Simulation summary

| crystal | symmetry | case | functional | remark | result | measured |
|---|---|---|---|---|---|---|
| rock-salt CdS | - | temperature: 300 | Boltzmann equation in r2SCAN | - | r2SCAN average phonon linewidth-to-frequency ratio at 300 K 11.9 % | - |
| Sn3Ca9Si4O16I8 | P1, #1 | - | r2SCAN+rVV10 | - | formation energy -2.6 eV per atom | - |
| GaSiS | R-3m | start: r²SCAN, carriers: electrons | G₀W₀@r2SCAN, with spin-orbit coupling where it matters, averaged at 300 K, over all directions | - | mean G₀W₀ electron effective mass 0.22 m_0 | - |
| (B3P4H16)(BF4) | P21/m | - | r2SCAN+rVV10 | - | formation energy -0.7 eV per atom | - |
| Mo2ZrN4 | Cc, #9 | (010) face | r2SCAN meta-GGA | - | surface energy σ 2.8 J m⁻² | - |
| ordered CsW1.5Mo1.5Te1.5Se1.5 | P-6, #174 | - | vdW-DF-cx | - | net magnetization 0.0 Bohr magnetons per atom | - |
| Zr3Li2N4 | R-3m, #166 | - | r2SCAN meta-GGA | - | bulk modulus K 217 GPa | - |
| TaKSb2O6 | Pc, #7 | (101) face | r2SCAN meta-GGA | may be polar | surface energy σ 0.4 J m⁻² | - |
| PdIBr | P42/n, #86 | - | r2SCAN meta-GGA | - | modulus of rigidity 2 GPa; elastic modulus 6 GPa | - |
| GaZnY2GeAsO2 | R3m, #160 | - | HSE06 with spin-orbit coupling where it matters, at 300 K | - | m*_DOS,e (HSE06) 2.13 m_0 | - |
| Bi2SiO5 | Cmc21 | - | r2SCAN meta-GGA | - | wavenumber of the lowest optical phonon at the Γ point 55 1/cm; maximum zone-center phonon frequency without the nonanalytic correction 1031 1/cm | - |
| AuCs | P63/mmc, #194 | - | HSE06 with spin-orbit coupling | - | HSE06 band gap including spin–orbit coupling 0.00 eV; E_inv (HSE06, negative for inverted bands) -1.05 eV; HSE06 topological band gap 0.00 eV | - |
| Hg3Te2I2 | Cmm2 | (110) surface | r2SCAN+rVV10 | may be polar | surface energy σ 0.5 J m⁻² | - |
| Rh8Fe3CoO16 | P-4m2, #115 | gap: HSE06, wavelength: 496, thickness: 200 | r2SCAN+U | - | calculated Kane energy at the minimum direct band gap 0.86 eV | - |
| Pd5Ni4 | I4/mmm, #139 | double counting: fixed, bands: r2scan, kelvin: 600 | r2SCAN+DMFT at 600 K with a fixed double counting | with mostly assumed scattering | paramagnetic DMFT electronic thermal conductivity at 600 K 57.0 W/(m·K) | - |
| SrCu2S2 | P-3m1 | - | HSE06 hybrid DFT | - | calculated band gap 2.2 eV | - |
| Ca2ThGeMo2O12 | I41/a, #88 | - | HSE06 hybrid DFT | - | calculated band gap 4.6 eV | - |
| HgTe4 | P3121 | - | r2SCAN+rVV10 | - | modulus of rigidity 16 GPa; elastic modulus 38 GPa | - |
| LaCaSiI3 | P3m1, #156 | - | r2SCAN meta-GGA | - | formation energy -1.6 eV per atom | - |
| Be3ZnTe4 | P-43m, #215 | temperature: 300 | Boltzmann equation in PET-MAD, on a structure that the potential relaxed and DFT didn't | - | average lattice thermal conductivity at 300 K from the Boltzmann transport equation with a machine-learned potential 26.77 W/(m·K); phonon thermal conductivity in the direction of highest conductivity at 300 K from Boltzmann transport calculations with an ML potential 26.77 W/(m·K); κ_L along the lowest-κ direction at 300 K (MLIP, BTE) 26.77 W/(m·K); lattice thermal conductivity anisotropy ratio κ_max/κ_min at 300 K (BTE, machine-learned potential) 1.00; mean phonon thermal conductivity κ_ph at 300 K for isotopically pure material (Boltzmann transport, machine-learned force field) 29.76 W/(m·K); phonon ⟨Γ/ω⟩ at 300 K (MLIP, BTE) 0.50 % | - |
| Hg3Zr | Pm-3m, #221 | spin-orbit: if heavy | Eliashberg theory (on r2SCAN's linear response, with PBEsol's spin-orbit correction) | - | superconducting T_c within the isotropic approximation to Eliashberg theory 1.6 K; T_c (anisotropic Eliashberg, r2SCAN, any SOC correction included) 1.9 K; electron-phonon coupling strength 0.64; logarithmic average phonon frequency ω_log in r2SCAN, including any spin-orbit correction 7.6 meV; Sommerfeld coefficient γ (r2SCAN, SOC-corrected where applicable) 12.11 mJ/(mol K²); clean-limit λ_L (r2SCAN, SOC-corrected where applicable) 61 nm | superconducting temperature = 3.28 K |
| PdBaS2 | Cmcm, #63 | - | AMSET without the carriers' screening of phonons (r2SCAN's bands fitted to HSE06's, with spin-orbit coupling) | - | μ_n at 600 K from AMSET 8 cm²/Vs; n-type PF_max at 600 K calculated with AMSET 7.6 μW/(cm K²); n-type Seebeck coefficient S (10¹⁹ cm⁻³, 600 K, AMSET) -322 μV/K; zT_max (n-type, 600 K, assumed κ_lat) 0.24; AMSET-calculated n-type mobility at 600 K along the axis with the second-highest mobility 6 cm²/Vs; electron POP scattering rate at 600 K (undoped crystal) 366.2 per ps | - |
| In2SiCl6 | Fm-3m, #225 | - | HSE06 hybrid DFT | - | calculated minimum vertical gap between the valence and conduction bands 3.76 eV; calculated band gap with SOC 2.93 eV | - |
| KTlTa2O6 | Fm-3m | - | r2SCAN meta-GGA | - | bulk modulus K 209 GPa | - |